Simulation summary

MoCrRe<sub>2</sub>O<sub>12</sub> (I4/mmm); PBE+U (remark: doubtful: it includes the strain energy of another functional's geometry); ΔE<sub>mix</sub> vs. P4/mmm ReMoO<sub>6</sub> and P4/mmm ReCrO<sub>6</sub> -12.21 meV/atom